Computed values

Task: estimate the PBEsol result for In2Al3As4Bi (I-4m2).
Answer: volume 26.5 Å³ per atom

Q: What does HSE06 give for FrRbK2Br3Cl (Pm)?
A: The volume is 40.7 Å³ per atom.

Q: What does PBEsol give for tetragonal CaGa3Mg (I-4m2)?
A: The volume is 20.3 Å³ per atom.

Task: estimate the r2SCAN result for monoclinic O7PbTi3 (P2_1/m).
Answer: volume 12.2 Å³ per atom

Q: What does PET-OMAD-S (machine-learned potential) give for Ir4CuAuZn6 (C2/m)?
A: The volume is 13.5 Å³ per atom.

Task: estimate the MACE-MPA-0+D3(BJ) (machine-learned potential) result for hexagonal KSe2V (P6_3/mmc).
Answer: volume 21.9 Å³ per atom

Q: What does MACE-MPA-0 (machine-learned potential) give for rhombohedral C4MoTi2V (R3m)?
A: The volume is 9.9 Å³ per atom.

Task: estimate the vdW-DF3-opt2 result for trigonal AlBN2 (P3m1).
Answer: volume 8.3 Å³ per atom

Q: What does PET-OMat-S (machine-learned potential) give for orthorhombic NiPt3V6 (Amm2)?
A: The volume is 13.7 Å³ per atom.

Q: What does r2SCAN give for monoclinic AsBiRh2 (P2_1/c)?
A: The volume is 18.5 Å³ per atom.

Q: What does HISS give for orthorhombic GaInSnTe3 (Fmm2)?
A: The volume is 29.0 Å³ per atom.

Task: estimate the r2SCAN result for orthorhombic Co2Si3TiZr2 (Cmc2_1).
Answer: volume 14.8 Å³ per atom